Calculated properties

formula; case; functional; remark; result
H-Ge(111) surface with each top Ge atom singly terminated; etch step (*Ge)GeH2Cl + H2O(g) → *GeH + GeH2Cl(OH)(g) (H2O breaking the last Ge-Ge back bond), A_cell = 1.25 nm²; transition-state theory on HSE06-D3(BJ)//r2SCAN+rVV10 with a CCSD(T) cluster correction; r2SCAN+rVV10 missed its lab check on barriers; "log10 of the reaction rate per free site in s⁻¹ from the gas phase at 1 Torr and 25 °C -26.3; log10 of the reaction rate per free site in s⁻¹ from the gas phase at 1 Torr and 250 °C -14.2; log10 of the reaction rate per free site in s⁻¹ from the gas phase at 1 Torr and 600 °C -7.7; common logarithm of the rate coefficient in s⁻¹ for crossing the barrier from the adsorbed state at 25 °C -19.9; common logarithm of the rate coefficient in s⁻¹ for crossing the barrier from the adsorbed state at 250 °C -6.9"
β-Si3N4 (0001) surface with NH2 and NH densities of 6.0 and 6.0 nm⁻², respectively; reaction N-H* + VCl4 → N-VCl3* + HCl (first ligand exchange), in-plane supercell area 1.50 nm²; transition-state theory on HSE06-D3(BJ)//r2SCAN+rVV10; "r2SCAN+rVV10 missed its lab check on barriers; a lower path may exist"; "log10 of the reaction rate per free site in s⁻¹ from the gas at 1 Torr and 200 °C 2.8; log10 of the reaction rate per free site in s⁻¹ from the gas at 1 Torr and 300 °C 2.4; log10 of the reaction rate per free site in s⁻¹ from the gas at 1 Torr and 400 °C 2.2; log10 of the rate coefficient in s⁻¹ for crossing the barrier out of the adsorbed state at 100 °C 1.6; log10 of the rate coefficient in s⁻¹ for crossing the barrier out of the adsorbed state at 200 °C 4.0; log10 of the rate coefficient in s⁻¹ for crossing the barrier out of the adsorbed state at 300 °C 5.6"
α-cristobalite SiO2(101) with 4.9 Q3 silanols (single Si-OH) per nm²; "reaction O-Fe(iPr-amd)* + NH3 → O-Fe(NH2)* + HiPr-amd (co-reactant's ligand exchange; following O-H* + Fe(iPr-amd)2 → O-Fe(iPr-amd)* + HiPr-amd; the grafted Fe is bonded to one O and one OH of the surface; iPr-amd = N,N'-diisopropylacetamidinato), in-plane supercell area 1.63 nm²"; transition-state theory on HSE06-D3(BJ)//r2SCAN+rVV10; "r2SCAN+rVV10 missed its lab check on barriers; the products lie above the transition state"; "log10 of the reaction rate per free site in s⁻¹ from the gas at 1 Torr and 200 °C 3.2; log10 of the reaction rate per free site in s⁻¹ from the gas at 1 Torr and 300 °C 3.0; log10 of the reaction rate per free site in s⁻¹ from the gas at 1 Torr and 400 °C 2.9; log10 of the rate coefficient in s⁻¹ for crossing the barrier out of the adsorbed state at 100 °C 2.3; log10 of the rate coefficient in s⁻¹ for crossing the barrier out of the adsorbed state at 200 °C 4.4; log10 of the rate coefficient in s⁻¹ for crossing the barrier out of the adsorbed state at 300 °C 5.7"
silicon (100) surface in the 2×1 reconstruction with one fluorine atom at each end of every dimer; etch step (*Si)2(*SiF)SiF + CF2(g) → (*Si)(*SiF)SiF-CF2-*Si (CF2 inserting into the Si-Si back bond), A_cell = 1.18 nm²; transition-state theory on HSE06-D3(BJ)//r2SCAN+rVV10; "r2SCAN+rVV10 missed its lab check on barriers; a barrierless path may exist; a lower path may exist"; "log10 of the reaction rate per free site in s⁻¹ from the gas phase at 1 Torr and 25 °C -3.1; log10 of the reaction rate per free site in s⁻¹ from the gas phase at 1 Torr and 250 °C -1.5; log10 of the reaction rate per free site in s⁻¹ from the gas phase at 1 Torr and 600 °C -0.4; common logarithm of the rate coefficient in s⁻¹ for crossing the barrier from the adsorbed state at 25 °C 4.3; common logarithm of the rate coefficient in s⁻¹ for crossing the barrier from the adsorbed state at 250 °C 7.2"
OH- and H-capped Si0.5Ge0.5(100) (OH on the Si, H on the Ge of each dimer, on alternate sides of the row); reaction O-H* + ZnEt2 → O-ZnEt* + C2H6 (first ligand exchange), in-plane supercell area 1.22 nm²; transition-state theory on RPBE//r2SCAN+rVV10; "r2SCAN+rVV10 missed its lab check on barriers; one random arrangement of the alloy"; "log10 of the reaction rate per free site in s⁻¹ from the gas at 1 Torr and 100 °C -14.4; log10 of the reaction rate per free site in s⁻¹ from the gas at 1 Torr and 200 °C -11.4; log10 of the reaction rate per free site in s⁻¹ from the gas at 1 Torr and 300 °C -9.4; log10 of the reaction rate per free site in s⁻¹ from the gas at 1 Torr and 400 °C -8.0"